First-principles data

rev-vdW-DF2 run on surface reaction HCOOH(ads) → HCOO(ads) + H(ads) on Cp-covered Ir(111) (1.9 Cp nm⁻²), cell cross-section 1.61 nm^2 (remark: this method missed its lab check on clean surfaces' barriers; the layer has a lower arrangement that the search missed) finished: ETS − EIS, with the adsorbed reactant as initial state = 0.15 eV, activation barrier for the back reaction starting from separately adsorbed products = 0.90 eV
r2SCAN+rVV10//rev-vdW-DF2 run on HI* → H* + I* on Cl-precovered Ru(0001) (6.9 Cl/nm²), cell cross-section 1.02 nm^2 (remark: the same calculation in rev-vdW-DF2 missed its lab check on clean surfaces' barriers) finished: ETS − EIS, with the adsorbed reactant as initial state = 0.20 eV, activation barrier for the back reaction starting from separately adsorbed products = 1.56 eV
optB88-vdW//rev-vdW-DF2 run on conversion of the ring species cyclo[C(O)CHCHCHCHCH]* to cyclo[CCHCHCHCHCH]* with release of O* onto Rh(100) (remark: the same calculation in rev-vdW-DF2 missed its lab check) finished: ETS − EIS, with the adsorbed reactant as initial state = 1.55 eV
r2SCAN+rVV10//rev-vdW-DF2 run on dissociation step Al(CH₃)₂Cl(ad) → Al(CH₃)Cl(ad) + CH₃(ad) on Al/Ni-terminated NiAl(110) precovered with 22.4 × 10¹⁴ Ni atoms/cm², cell cross-section 0.94 nm^2 (remark: the same calculation in rev-vdW-DF2 missed its lab check on clean surfaces' barriers; the surface itself rearranges; may include the slab's own magnetism; the program warned about an electronic state; the layer rearranges into a higher form than its reference, and a lower one may exist) finished: ETS − EIS, with the adsorbed reactant as initial state = 0.11 eV